Calculated properties

## Co in P6_3/mmc, randomly located oxygen interstitial defects (O_i), concentration of 3.1 per 100 lattice sites, magnetic moments initialized parallel
PBEsol results
typical distance from O to the nearest O: 4.85 Å
typical distance from O to the nearest Co: 1.87 Å
typical distance from Co to the nearest Co: 2.40 Å

## Co2Si in Pnma, randomly placed interstitial O atoms, 12.0 per 100 lattice sites, begun with parallel moments
PBEsol results
typical distance from O to the nearest O: 3.68 Å
typical distance from O to the nearest Si: 1.81 Å
typical distance from O to the nearest Co: 2.02 Å
typical distance from Si to the nearest Si: 3.00 Å
typical distance from Si to the nearest Co: 2.23 Å
typical distance from Co to the nearest Co: 2.46 Å